| compound | case | theory | remark | e²Qq/h of ¹¹⁵In [MHz] | N↑ − N↓ in the atom's Voronoi cell [electrons] |
|---|---|---|---|---|---|
| bixbyite In2O3 | pair made of Mg replacing In and Al replacing In, charge 0, spin 1/2, on the In site with 6 O at a mean 2.18 Å and the In site with 6 O at a mean 2.19 Å, about C1 symmetry, nucleus: In with 6 O at 2.10 to 2.26 Å, 3.93 Å from the atom with the most spin | DD-PBE0 on HSE06 geometries | a lower, rearranged state exists | 135 | -0.001 |